Simulation summary

MgZnO2 (Pmc21), Pd on Mg's site, an ordered alloy
functional: DD-RSH-CAM
nearest-neighbour Pd–O distance, charge state 0: 2.12 angstrom
off-centre displacement of the Pd atom at charge 0: 0.11 angstrom
nearest-neighbour Pd–O distance, charge state -1: 2.15 angstrom
off-centre displacement of the Pd atom at charge -1: 0.37 angstrom

MgAl2O4 spinel (Fd-3m), Pd interstitial
functional: DFT-HSE06
nearest-neighbour Pd–O distance, charge state +3: 1.98 angstrom
nearest-neighbour Pd–O distance, charge state +2: 2.03 angstrom
nearest-neighbour Pd–O distance, charge state +1: 1.87 angstrom
nearest-neighbour Pd–O distance, charge state 0: 1.90 angstrom
nearest-neighbour Pd–O distance, charge state -2: 2.21 angstrom

rhombohedral LiNbO3 (R3c), Pd interstitial
functional: DFT-HSE06
remark: the guest may have taken a host atom's site; this charge state isn't settled
nearest-neighbour Pd–O distance, charge state +4: 1.96 angstrom
nearest-neighbour Pd–O distance, charge state +3: 2.00 angstrom
nearest-neighbour Pd–O distance, charge state +2: 2.17 angstrom
nearest-neighbour Pd–O distance, charge state +1: 2.15 angstrom
nearest-neighbour Pd–O distance, charge state 0: 2.05 angstrom

ordered Hf0.5Zr0.5O2 (Cmmm), Pd on the Zr site
functional: DD-RSH-CAM
nearest-neighbour Pd–O distance, charge state 0: 2.01 angstrom
off-centre displacement of the Pd atom at charge 0: 0.00 angstrom
nearest-neighbour Pd–O distance, charge state -1: 2.02 angstrom
off-centre displacement of the Pd atom at charge -1: 0.00 angstrom
nearest-neighbour Pd–O distance, charge state -2: 2.20 angstrom
off-centre displacement of the Pd atom at charge -2: 0.00 angstrom

YAG (Y3Al5O12) (Ia-3d), Pd on the Al site, lattice site of multiplicity 16 and Wyckoff letter a, bonded to 6 O, bond lengths averaging 1.92 Å
functional: DD-RSH-CAM
nearest-neighbour Pd–O distance, charge state +1: 1.96 angstrom
off-centre displacement of the Pd atom at charge +1: 0.00 angstrom
nearest-neighbour Pd–O distance, charge state 0: 2.01 angstrom
off-centre displacement of the Pd atom at charge 0: 0.00 angstrom
nearest-neighbour Pd–O distance, charge state -1: 2.17 angstrom
off-centre displacement of the Pd atom at charge -1: 0.00 angstrom